First-principles data

compound & symmetry & system & functional & remark & result \\
\hline
Ga4NiTb & Cmcm, orthorhombic & (010) slab, no spin & r2SCAN meta-GGA & - & E_vac − E_F 4.30 eV \\
Sc2Se4Zn & Fd-3m, cubic & - & r2SCAN+rVV10 & - & ρ_calc 4.75 g/cm³; energy relative to the most stable decomposition products 14 meV per atom; atomization energy per atom 4.61 eV per atom \\
CsNb3O8 & Pmmn, orthorhombic & - & HSE06 hybrid DFT & - & ΔH_f -2.71 eV per atom \\
O6TeW & P2_1/c, monoclinic & - & r2SCAN+U & - & bulk modulus B 84 GPa \\
B3BeGaO7 & C222_1, orthorhombic & (311) slab & r2SCAN meta-GGA & - & surface energy σ 1.25 J/m2 \\
KNbTe2 & Cm, monoclinic & (001) slab & r2SCAN+rVV10 & may be polar & surface energy σ 0.53 J/m2 \\
FIMg8O31S7 & Cm, monoclinic & - & r2SCAN0 & - & magnetization M 0.00 μ_B/atom \\
GeTi3 & I4/mmm, tetragonal & - & r2SCAN meta-GGA & - & atomic volume 16.2 Å³ per atom \\
Al3BC & P3m1, trigonal & - & r2SCAN meta-GGA & - & ρ_calc 2.80 g/cm³; energy relative to the most stable decomposition products 263 meV per atom; atomization energy per atom 4.85 eV per atom; DOS at the Fermi level 0.07 per eV per atom \\
CaHfO4Rb2 & Pbcm, orthorhombic & - & HSE06 hybrid DFT & - & theoretical band gap 5.55 eV \\
Hf3TaN2 & Cmcm & - & r2SCAN meta-GGA & - & ρ_calc 13.91 g/cm³; energy relative to the most stable decomposition products 102 meV per atom; atomization energy per atom 7.34 eV per atom; DOS at the Fermi level 0.34 per eV per atom \\
NaCo7F16 & C2 & - & r2SCAN+U & - & ρ_calc 4.39 g/cm³ \\
BaCuAu & P63/mmc & - & r2SCAN+rVV10 & - & atomic volume 25.9 Å³ per atom \\
Ga5InPt6 & P-62m, hexagonal & (11-20) slab, slab: large & RPBE & - & hydrogen adsorption energy calculated with the RPBE functional -0.20 eV \\
LaO3Y & R-3, rhombohedral & - & HSE06 hybrid DFT & - & ΔH_f -3.59 eV per atom \\
ordered inverse spinel Mg2O4Ti & - & (110) slab & r2SCAN meta-GGA & - & surface energy σ 1.24 J/m2 \\